Calculations on a 2D slab of In$_2$S$_2$Se with DFT (r2SCAN) yield an ionization energy of 6.88 eV.
Calculations on tetragonal Zr-Nb-Ga compound Zr$_4$NbGa$_3$(101) surface [I4/mcm] (11.7 Å thick film) with PET-OMat-S (machine-learned potential) yield a surface energy of 1.66 J/m2.
Calculations on Sn3Ge4Se2Te5 [Cm] with MS0 yield a calculated gap between filled and empty levels of 0.176 eV.
Calculations on the neutral V$_{Ge}$ defect (site 2 of 3) in orthorhombic titanium niobium germanide Ti$_3$Nb$_3$Ge$_4$ [Amm2] (cell size N$_{atoms}$ = 40) with DFT (r2SCAN) yield a mean outward shift of the defect site's first shell of neighbours of -0.020 Å and a largest shift of a host atom of 0.164 Å.
With hybrid DFT (HSE06), we obtain for Mg4In5Ga [P4/mmm] a calculated band gap of 0.00 eV.
With DFT (r2SCAN), we obtain for tetragonal vanadium ruthenium molybdenum oxide VRuMo$_2$O$_{10}$ [P4] a density of states within about 0.4 eV of the Fermi level of 0.191 states/eV per atom, a spin polarisation near the Fermi level of 48.13 % and a largest spin moment on one atom of 0.692 μB.
Calculations on the (100) surface of RbMoPO5Cl [P4/nmm] (6.5 Å film) with hybrid DFT (HSE06) yield an ionization energy of 6.08 eV.
Calculations on the neutral Sb$_{As}$ defect (site 2 of 3) in rhombohedral Al$_6$As$_5$Sb [R3] (cell size N$_{atoms}$ = 48) with DFT-PBEsol yield a calculated widest gap near the Fermi level of 1.330 eV and a calculated gap between filled and empty levels of 1.330 eV.
With hybrid DFT (HSE06), we obtain for orthorhombic CrMg$_5$Si$_6$O$_{18}$ [Ima2] (two solute atoms far from each other) a shortest distance between the two Cr atoms of 4.766 Å.
Calculations on Si substituting for As (next to 1 As and 3 Pd) in IrPd3As8 [R-3] (1 in 16) with DFT (r2SCAN) yield a density of states within about 0.4 eV of the Fermi level of 0.333 states/eV per atom.
With r2SCAN+D3(BJ), we obtain for the neutral V$_{Se}$ defect (site 2 of 3) in monoclinic ordered Hf$_{0.5}$Ti$_{0.5}$Se$_{1.5}$Te$_{0.5}$ [Pm] (cell size N$_{atoms}$ = 24) a mean outward shift of the defect site's first shell of neighbours of 0.334 Å and a largest shift of a host atom of 0.374 Å.
With DFT-PBEsol, we obtain for trigonal Ba-Rh compound Ba$_2$Rh [P$\bar{3}$m1] an elastic constant C13 of 5.51 GPa, an elastic constant C33 of 13.81 GPa, an elastic constant C44 of 2.47 GPa, a Poisson's ratio (Hill average) of 0.321, a longitudinal speed of sound in a polycrystal of 1.919 km/s and a transverse speed of sound in a polycrystal of 0.986 km/s.
Calculations on rhombohedral Rh-Pd compound Rh$_2$Pd$_3$ [R$\bar{3}$m] with r2SCAN+D3(BJ) yield a density of states within about 0.2 eV of the Fermi level of 1.629 states/eV per atom.
Calculations on the (001) surface of Ta10W [C2/m] (6.2 Å film) with HSE03 (remark: doubtful: it includes the strain energy of another functional's geometry) yield a surface energy of 3.06 J/m2.
Calculations on the neutral V$_{Ge}$ defect in orthorhombic barium palladium germanide BaPd$_3$Ge [Imma] (30-atom cell, chemical potentials of the pure elements) with DFT (r2SCAN) yield a formation energy of 2.62 eV.
Calculations on the neutral Si$_{i}$ defect in rhombohedral Si$_6$C [R3m] (cell size N$_{atoms}$ = 42) with hybrid DFT (HSE06) yield a density of states within about 0.4 eV of the Fermi level of 0.071 states/eV per atom.
With DFT (r2SCAN), we obtain for tetragonal ordered Zr$_{0.8}$Ti$_{0.2}$Zn(101) surface [P4/mmm] (12.7 Å thick film) a work function of 3.85 eV.
With MACE-MPA-0 (machine-learned potential), we obtain for cubic La-Ag-In-Ga compound LaAgInGa(110) surface [F$\bar{4}$3m] (7.5 Å thick film) a surface energy of 0.65 J/m2.
With HISS, we obtain for monoclinic SnKFI$_2$ [P2$_1$/m] (remark: doubtful) a mean electron effective mass of 0.55 m_e.
With optB88-vdW, we obtain for Fe substituting for Co in Hf3Co2Zn3 [P31m] (1 in 6) a density of states within about 0.4 eV of the Fermi level of 0.679 states/eV per atom.
Calculations on rhombohedral ordered Cs$_{0.25}$K$_{0.75}$HfTe$_2$ [R3m] with BEEF-vdW yield a calculated band gap of 0.00 eV.
With hybrid DFT (HSE06), we obtain for the neutral V$_{Hf}$ defect in hexagonal hafnium zirconium nitride HfZr$_5$N$_6$ [P$\bar{6}$m2] (cell size N$_{atoms}$ = 48) a density of states within about 0.4 eV of the Fermi level of 0.213 states/eV per atom.
Calculations on the (100) surface of In5PAs4 [Imm2] (4.3 Å film) with hybrid DFT (HSE06) yield a calculated smallest direct gap of 2.269 eV.
With DFT (r2SCAN), we obtain for rhombohedral Co-Sn compound Co$_3$Sn$_4$ [R$\bar{3}$m] a lattice constant a of 4.037 Å and a lattice constant c of 26.58 Å.